Calculated properties

Q: What does PET-OMAD-S (machine-learned potential) give for Sr2SnH8 (C2/m) (+2% biaxial strain in the (001) plane)?
A: The atomic volume is 14.6 A^3/atom.

Q: What does GGA-PBEsol give for K7Li5Sb4O16 (P2)?
A: The calculated minimum direct band gap is 2.511 eV.

Task: estimate the MS-B86bl result for Ti4CrMoNi2 (P4/mmm) (remark: doubtful: the cells may be in different spin or electronic states, so their differences needn't come from the stated change).
Answer: density of states N(E) averaged over approximately EF ± 0.2 eV 0.902 states/eV per atom

Task: estimate the optPBE-vdW result for AlNi4Zr5 (P4/m, no. 83) (+0.8% uniaxial strain along [110]).
Answer: density of states N(E) averaged over approximately EF ± 0.2 eV 0.711 states/eV per atom

Task: estimate the BEEF-vdW result for CuNiCo2 (P21/m, no. 11).
Answer: calculated E_gap 0.00 eV

Task: estimate the vdW-DF-cx result for C16H28CuN2O2 (C2/c, no. 15) (-0.75% biaxial strain in the (100) plane).
Answer: net spin moment 0.02 μB/atom

Q: What does r²SCAN give for Co6ZnGe (P4/mmm) (spins ferromagnetic)?
A: The heat of formation is -0.02 eV/atom.

Q: What does HSE06 give for MgSr3Ba4Ge4 (Pm, no. 6) (+2.25% biaxial strain in the (001) plane, other dimensions held) (remark: doubtful: two programs disagree under PBEsol)?
A: The strain energy is 7.209 meV/atom.

Task: estimate the r²SCAN0 result for CaSrSb (I4/mmm, no. 139).
Answer: calculated minimum direct band gap 1.510 eV

Q: What does GGA-PBEsol give for Ga2NSb (P3m1, no. 156) (+1.5% shear strain between [1-100] and [0001]) (remark: doubtful)?
A: The strain energy is 0.128 meV/atom.

Q: What does PBE0 give for Al2AuCuS4 (I-4, no. 82) (at 2 GPa)?
A: The calculated E_gap is 3.34 eV.

Task: estimate the OFR2 result for Hf2ScAs (Cmcm, no. 63).
Answer: density of states N(E) averaged over approximately EF ± 0.2 eV 0.879 states/eV per atom